H4Pb2CuO4Cl2 (P4mm), Br substituting for Cl (1-fold site), 1 in 4 by r2SCAN (remark: doubtful) -> theoretical maximum gap around the Fermi energy 0.912 eV
CaAl2O4 (P21/m, no. 11) by HSE06 -> average distance from Ca to its 7 nearest neighbors 2.428 Å